First-principles data

[r2SCAN] Ru-decorated Σ7(321)/[-111] STGB in fcc-Cu, 1.05 solute atoms per nm² (remark: this method missed its lab check): impurity segregation energy at its preferred segregation site, relative to its preferred site in bulk copper (negative if bound) = -0.15 eV